| formula | symmetry | theory | result |
|---|---|---|---|
| CsGaO2 | No. 227 | r2SCAN, harmonic | softest optical mode frequency at the Γ point (r2SCAN, negative for an unstable mode) -138 cm-1; r2SCAN wavenumber of the highest optical mode at Γ excluding the non-analytical term 901 cm-1; lowest r2SCAN phonon frequency at zone-boundary points q = G/2 (negative if imaginary) -138 cm-1; frequency of the leading phonon instability in r²SCAN (negative, 0 if no mode is unstable) -138 cm-1; highest lattice vibrational frequency from the r2SCAN meta-GGA 901 cm-1 |
| RbAuSn3 | No. 107 | r2SCAN meta-GGA | average volume per atom 29 A^3/atom |